r2SCAN run on Sr₃Au₄Al₄ in I4̄3m, cubic finished: C_abs/V of a small sphere in water (400–700 nm) = 23 μm²/μm³, C_abs/V of a small sphere in water (700–1350 nm) = 5.5 μm²/μm³